Computed values

a V_N–H pair near the SiO₂/GaN heterointerface on the polar faces (depth 5.9 Å in the GaN, N-polar (000-1) face against SiO₂, interface 2) was studied in r2SCAN (remark: one site in one model; the passivant doesn't stay bonded at the defect; not checked against measurements), where its binding energy (positive if bound) relative to interstitial H 4.8 Å into the GaN (Fermi level at the VBM of GaN) equals 0.83 eV and its binding energy (positive if bound) relative to interstitial H 4.8 Å into the GaN (Fermi level at mid-gap of GaN) equals 0.83 eV.